DFT results

Within HSE06 on r2SCAN geometries, an O atom (bonded to 1 In and 2 Ga; 3.11 Å from the defect) at an O vacancy (charge 0; the missing O was bonded to 1 In and 3 Ga; nearest metals In at 1.5 Å, Ga at 1.6 Å, Ga at 2.7 Å, Ga at 2.7 Å and Ga at 3.1 Å) in a-InGaO (In:Ga = 1:1) (remark: such values missed their lab check; a learned potential made the glass; includes a lasting rearrangement of the glass) is found to have a ¹⁷O C_Q of 4.49 MHz.